amorphous indium gallium zinc oxide with an atomic ratio of In:Ga:Zn = 1:3:6, Zn atom (bonded to 4 O; to 5 O without the defect; 3.75 Å from the defect) at interstitial H (charge -1; as H on metal; nearest metals Zn at 1.7 Å, In at 1.9 Å, Zn at 2.8 Å, Zn at 2.9 Å and Zn at 3.2 Å) / DFT-r2SCAN (remark: such values missed their lab check; a learned potential made the glass; usually not the lowest form at this charge) / C_Q(⁶⁷Zn) -16.9 MHz / EFG asymmetry parameter η 0.62
indium zinc oxide (amorphous, 1 In per 5 Zn), Zn atom (bonded to 4 O at 1.90 to 2.11 Å), quenched sample no. 1, free of defects / r2SCAN with semicore states (remark: such values missed their lab check; a learned potential made the glass) / C_Q(⁶⁷Zn) -26.0 MHz
a-InGaZnO4 at a low density of 5.53 g/cm³, Zn atom (bonded to 4 O; 3.42 Å from the defect) at an O vacancy holding one H (charge -1; as H on metal; the missing O was bonded to 1 Ga and 2 Zn; nearest metals Ga at 1.6 Å, Zn at 2.4 Å, Zn at 2.8 Å, Zn at 3.3 Å and Ga at 3.3 Å) / LAK on r2SCAN geometries (remark: such values missed their lab check; a learned potential made the glass; metals trap two of the electrons, and in HSE06 such forms are almost never as stable as charge +1) / C_Q(⁶⁷Zn) 29.5 MHz
amorphous indium gallium zinc oxide with an atomic ratio of In:Ga:Zn = 2:1:2, Zn atom (bonded to 4 O; 3.60 Å from the defect) at interstitial H (charge -1; as H on metal; nearest metals Zn at 1.5 Å, Zn at 1.9 Å, Zn at 2.3 Å, In at 2.7 Å and Zn at 3.3 Å) / DFT-r2SCAN (remark: such values missed their lab check; a learned potential made the glass; usually not the lowest form at this charge; includes a lasting rearrangement of the glass) / C_Q(⁶⁷Zn) -22.5 MHz / EFG asymmetry parameter η 0.72
amorphous indium gallium zinc oxide with an atomic ratio of In:Ga:Zn = 1:1:4, Zn atom (bonded to 4 O; 2.49 Å from the defect) at an O vacancy holding two H (charge +2; as one H on metal and a hydroxyl; the missing O was bonded to 1 Ga and 2 Zn; nearest metals Ga at 1.8 Å, Zn at 1.9 Å, Zn at 2.9 Å, Ga at 3.3 Å and Zn at 3.4 Å) / HSE06 on r2SCAN geometries (remark: such values missed their lab check; a learned potential made the glass; the sign means little, as η is near 1) / C_Q(⁶⁷Zn) -12.7 MHz
amorphous indium gallium zinc oxide with an atomic ratio of In:Ga:Zn = 3:1:2, Zn atom (bonded to 4 O at 1.97 to 2.05 Å), quenched sample no. 2, free of defects / HSE06 on r2SCAN geometries (remark: such values missed their lab check; a learned potential made the glass) / C_Q(⁶⁷Zn) 16.6 MHz
amorphous indium gallium zinc oxide with an atomic ratio of In:Ga:Zn = 4:2:3, Zn atom (bonded to 5 O; to 4 O without the defect; 3.96 Å from the defect) at an O vacancy holding one H (charge +1; as H on metal; the missing O was bonded to 1 In, 1 Ga and 1 Zn; nearest metals Ga at 1.9 Å, Zn at 2.3 Å, In at 2.6 Å, Zn at 3.0 Å and In at 3.5 Å) / DFT-r2SCAN (remark: such values missed their lab check; a learned potential made the glass) / C_Q(⁶⁷Zn) 18.9 MHz / EFG asymmetry parameter η 0.37
amorphous indium gallium zinc oxide with an atomic ratio of In:Ga:Zn = 1:1:2, Zn atom (bonded to 5 O at 1.93 to 2.27 Å), quenched sample no. 3, free of defects / DFT-r2SCAN (remark: such values missed their lab check; a learned potential made the glass) / C_Q(⁶⁷Zn) 14.8 MHz / EFG asymmetry parameter η 0.56
amorphous indium gallium zinc oxide with an atomic ratio of In:Ga:Zn = 2:2:1, Zn atom (bonded to 5 O at 1.94 to 2.08 Å), quenched sample no. 7, free of defects / HSE06 on r2SCAN geometries (remark: such values missed their lab check; a learned potential made the glass) / C_Q(⁶⁷Zn) 20.0 MHz
amorphous indium gallium zinc oxide with an atomic ratio of In:Ga:Zn = 2:1:3, Zn atom (bonded to 4 O; 3.91 Å from the defect) at interstitial H (charge -1; as a hydroxyl; nearest metals Ga at 2.4 Å, Zn at 2.5 Å, Zn at 2.5 Å, In at 2.5 Å and Zn at 2.6 Å) / HSE06 on r2SCAN geometries (remark: such values missed their lab check; a learned potential made the glass; it may ionize in a larger cell; metals trap two of the electrons, and in HSE06 such forms are almost never as stable as charge +1; includes a lasting rearrangement of the glass) / C_Q(⁶⁷Zn) 17.3 MHz
amorphous indium gallium zinc oxide with an atomic ratio of In:Ga:Zn = 1:2:1, Zn atom (bonded to 4 O; to 5 O without the defect; 2.58 Å from the defect) at an O vacancy holding one H (charge -1; as H on metal; the missing O was bonded to 1 In, 2 Ga and 1 Zn; nearest metals Ga at 1.6 Å, In at 1.8 Å, Ga at 2.1 Å, Zn at 2.6 Å and Zn at 3.6 Å) / LAK on r2SCAN geometries (remark: such values missed their lab check; a learned potential made the glass; metals trap two of the electrons, and in HSE06 such forms are almost never as stable as charge +1) / C_Q(⁶⁷Zn) 25.2 MHz
amorphous In-Zn oxide (In:Zn = 1:2), Zn atom (bonded to 3 O; to 4 O without the defect; 2.56 Å from the defect) at an O vacancy (charge 0; the missing O was bonded to 1 In and 3 Zn; nearest metals In at 1.9 Å, Zn at 2.0 Å, Zn at 2.5 Å, Zn at 2.6 Å and Zn at 3.3 Å) / LAK on r2SCAN geometries (remark: such values missed their lab check; a learned potential made the glass; the structure isn't a minimum in HSE06; includes a lasting rearrangement of the glass) / C_Q(⁶⁷Zn) 56.7 MHz
amorphous indium gallium zinc oxide with an atomic ratio of In:Ga:Zn = 2:1:1, Zn atom (bonded to 6 O at 1.95 to 2.44 Å), quenched sample no. 2, free of defects / DFT-r2SCAN (remark: such values missed their lab check; a learned potential made the glass) / C_Q(⁶⁷Zn) -27.3 MHz / EFG asymmetry parameter η 0.84
indium zinc oxide (amorphous, 1 In per 1 Zn), Zn atom (neighbours O at 1.82, 1.85 and 1.91 Å; nearest metal Zn at 2.94 Å; 3.29 Å from the defect) at an O vacancy (charge +2; the missing O was bonded to 3 In and 1 Zn; nearest metals Zn at 2.1 Å, In at 2.4 Å, In at 2.6 Å, In at 2.7 Å and Zn at 2.8 Å) / DFT-r2SCAN (remark: such values missed their lab check; a learned potential made the glass) / C_Q(⁶⁷Zn) 54.9 MHz / EFG asymmetry parameter η 0.48
gallium zinc oxide (amorphous, 1 Ga per 2 Zn), Zn atom (bonded to 4 O and 1 H; to 4 O without the defect; 1.68 Å from the defect) at an O vacancy holding two H (charge 0; as two H on metals; the missing O was bonded to 2 Ga and 1 Zn; nearest metals Ga at 1.8 Å, Zn at 2.0 Å, Zn at 2.5 Å, Zn at 2.6 Å and Zn at 3.5 Å) / DFT-r2SCAN (remark: such values missed their lab check; a learned potential made the glass; includes a lasting rearrangement of the glass) / C_Q(⁶⁷Zn) -10.3 MHz / EFG asymmetry parameter η 0.75
indium zinc oxide (amorphous, 1 In per 3 Zn), Zn atom (bonded to 4 O at 1.92 to 2.03 Å), quenched sample no. 4, free of defects / HSE06 on r2SCAN geometries (remark: such values missed their lab check; a learned potential made the glass) / C_Q(⁶⁷Zn) -14.6 MHz